DFT results

Formula	Symmetry	Functional	Remark	Mixing enthalpy with respect to Pmm2 Ag4InSnSb2 and Pmm2 Ag4GaSnSb2 [meV per atom]
Ag8InGaSn2Sb4	Fmm2	r2SCAN	doubtful: it includes the strain energy of another functional's geometry	10.27